monoclinic LiSr2Fe2N3 in C2/c, neutral antisite iron on the strontium sublattice (Fe_Sr), 32-atom supercell, elemental reference states / PBEsol / formation energy 3.75 eV
monoclinic ordered InP0.5As0.5 in Cm, neutral antisite arsenic on the phosphorus sublattice (As_P) (site 1 of 2), 32-atom supercell, elemental reference states / SevenNet-l3i5 (machine-learned potential) / formation energy 0.00 eV
orthorhombic Au3Ag in Cmmm, neutral gold monovacancy (V_Au) (next to 4 Ag and 8 Au), in the gold-rich limit, using a cell of 32 atoms / r²SCAN+SOC (remark: doubtful: it includes the strain energy of another functional's geometry) / formation energy 0.72 eV
hexagonal KAs4O6Br in P6/mmm, neutral oxygen monovacancy (V_O), 36-atom supercell, elemental reference states / HSE06 (remark: doubtful: it includes the strain energy of another functional's geometry) / formation energy 3.58 eV